DFT results

Compound, Symmetry, Functional, Result
Sr2ZnO2Cl2, I4/mmm, r²SCAN+rVV10, density 4.60 g/cm3; ΔE vs. competing phases -1 meV per atom; E_coh per atom 4.62 eV per atom
V2BeAl4Si, Pmm2, DFT (PBE), density 3.79 g/cm3; ΔE vs. competing phases 55 meV per atom; E_coh per atom 4.34 eV per atom; electronic density of states at the Fermi level N(EF) 0.17 per eV per atom
GaB2N2, P-3m1, r²SCAN+rVV10, density 3.69 g/cm3; E_coh per atom 6.07 eV per atom; electronic density of states at the Fermi level N(EF) 0.079 per eV per atom
AgAuH2S2, Cmme, r²SCAN+D4, density 5.48 g/cm3